* Mo(CH2CHCH2)4 (g) + 6 N2H4 (g) = Mo (s) + 12 HCN (g) + 16 H2 (g): CCSD(T) with measured sublimation enthalpies reaction enthalpy ΔH at T = 298 K 6.96 eV
* reaction Rh(hfac)(CO)2(g) + 1/2 H2(g) + 2 O2(g) → Rh(s) + CF3CHO(g) + CF2O(g) + 2 CO2(g) + 2 CO(g) + HF(g), hfac: hexafluoroacetylacetonate: ωB97M-V with measured sublimation enthalpies (remark: this method missed its lab check) reaction enthalpy ΔH at T = 298 K -8.31 eV